First-principles data

| Crystal | System | Theory | Remark | Zn 2p chemical shift in binding energy, referenced to the average of all Zn sites in the defect-free film [eV] |
|---|---|---|---|---|
| reduced-density amorphous InGaZnO4 (ρ = 5.24 g cm⁻³) | Zn atom (neighbours O at 1.92, 1.95, 1.95 and 2.20 Å; nearest metal Zn at 2.83 Å), defect-free, melt-quenched sample 8 | r2SCAN ΔSCF | not checked against measurements; a learned potential made the glass | -0.11 |